DFT results

| compound | space group | method | volume per atom [Å³ per atom] |
|---|---|---|---|
| ZnZr2N | R-3m | DFT (PBEsol) | 15.7 |